Calculated properties

compound & symmetry & method & result \\
\hline
SrCaSn & Pnma & CAM-B3LYP+SOC & highest Γ-point phonon frequency of the simulation cell 194.3 1/cm \\
LiCu2VSe2S2 & P2 & r2SCAN & highest Γ-point phonon frequency of the simulation cell 467.0 1/cm; LiCu$_2$VSe$_4$–LiCu$_2$VS$_4$ mixing energy (P-42m endmembers as reference) -2.772 meV/atom \\